Calculated properties

With r2SCAN0, we obtain for ordered Rb0.2Li0.8F [Cmcm] a formation energy of -3.15 eV per atom.